Computed values

1. α-cristobalite SiO2(101) with 4.9 single silanols per nm², band of the bend of OH bonded to Si (mixed with the antisymmetric Al-O stretch of OH bonded to Al; the lower in wavenumber of 2 such; one mode per cell) at the reacting site before the step Al-O-H* + Hf(NMe2)4 → Al-O-Hf(NMe2)3* + HNMe2 (earlier: AlMe3 monomer binds at O-H and loses Me as CH4, then H2O replaces the grafted group's Me with OH, releasing CH4 (twice)), 1.6 nm² cell: DFT-PBEsol (remark: such values missed their lab check in r2SCAN+rVV10; less sure, as it couples to atoms that were held) harmonic wavenumber 823 cm-1
2. clean Ir(111), band of the Ir-F stretch of F bonded to Ir and Mo (2 modes per cell) at the reacting site after the step MoF6 → MoF5* + F*, 1.0 nm² surface cell: r2SCAN+rVV10 (remark: such values missed their lab check in r2SCAN+rVV10; the product may have lower forms) harmonic wavenumber (intensity-weighted mean) 418 cm-1
3. clean adatom-bearing Si(111)-2×2, band of the bend of SiH bonded to three Si (2 modes per cell) at the reacting site after the step SiH2Cl2(g) → SiHCl2* + H* (at an adatom and the nearest rest atom (bare Si and bare Si)), 1.5 nm² surface cell: r2SCAN+rVV10 (remark: the product may have lower forms) harmonic wavenumber (intensity-weighted mean) 627 cm-1, harmonic wavenumber with D in place of H 467 cm-1
4. GaN, Mn-on-Ga substitution next to a S-on-N substitution, charge 0, Cs symmetry, local vibrational mode: the 2nd highest of 3, in a phonon gap: PBEsol at r2SCAN's lattice (remark: its lab check passed, but had no case like this) harmonic wavenumber 395 cm-1
5. clean monoclinic HfO₂(1̄11) surface, band of the antisymmetric Mo-Cl stretch of Cl bonded to Hf and Mo (mixed with the skeletal bend at Mo bonded to four Cl and two O; one mode per cell) at the reacting site after the step MoCl5 → MoCl4* + Cl*, 1.3 nm² surface cell: DFT-PBEsol (remark: such values missed their lab check in r2SCAN+rVV10; the product may have lower forms; less sure, as it couples to atoms that were held) harmonic wavenumber 313 cm-1
6. hexagonal GeO₂, H at an interstitial site next to H at an interstitial site, charge 0, C2 symmetry, local vibrational mode: the 4th highest of 5, mainly a rattling of the whole H2 molecule, in a phonon gap: DFT (r2SCAN) (remark: its lab check passed, but had no case like this; may lie within the host's longitudinal optical band) harmonic wavenumber 633 cm-1
7. InP, P self-interstitial, charge +1, Cs symmetry, local vibrational mode: the highest of 7 found about its light atoms: RPBE at r2SCAN's lattice harmonic wavenumber (64-site cell, one k-point) 438 cm-1
8. rhombohedral LaAlO₃ (space group R3̄c), Ca-on-La substitution next to H at an interstitial site, charge 0, C1 symmetry, local vibrational mode: the 3rd highest of 3, a bend or wag of H across its bond to O: RPBE at r2SCAN's lattice harmonic wavenumber 950 cm-1